First-principles data

According to PBE, monoclinic Al4CaSrSi4 (space group P2/m, #10) ((001) biaxial strain, ε = -1%) has an a of 7.145 angstrom, a length of lattice vector b of 4.152 angstrom, a lattice parameter c of 7.307 angstrom, a theoretical density of 2.666 g cm⁻³, a ⟨dNN⟩ of 2.617 angstrom and a shortest bond length from Al to its first coordination sphere of 2.493 angstrom. According to PBE+D3(BJ), hexagonal NbFeS4 (space group P-6m2, #187) has an a of 3.231 angstrom, a lattice parameter c of 11.38 angstrom, a theoretical density of 4.469 g cm⁻³ and a ⟨dNN⟩ of 2.369 angstrom. At the PBE level, orthorhombic Fe4BaB (space group Pnma, #62) shows an a of 5.637 angstrom, a length of lattice vector b of 5.464 angstrom and a lattice parameter c of 11.37 angstrom. According to PBEsol, rhombohedral Co3Ge2S2 (space group R-3m, #166) (uniaxial [0001] strain of +1.2%) has an a of 5.081 angstrom, a lattice parameter c of 12.45 angstrom, a theoretical density of 6.914 g cm⁻³, a ⟨dNN⟩ of 2.243 angstrom, a shortest bond length from Co to its first coordination sphere of 2.124 angstrom and a maximum first-shell bond length around cobalt of 2.124 angstrom.